Simulation summary

Q: What does DFT (LDA) give for trigonal strontium calcium magnesium nitride Sr₂CaMg₆N₆ (space group P-31m, #162) (remark: doubtful: it includes the strain energy of another functional's geometry)?
A: The mixing enthalpy with respect to P-3m1 SrMg₂N₂ and P-3m1 CaMg₂N₂ is 8.655 meV per atom.